Crystal  Space group  Method  Formation energy per atom [eV atom⁻¹]
Hf3ZrN4  P63/mmc  r2SCAN meta-GGA  -1.91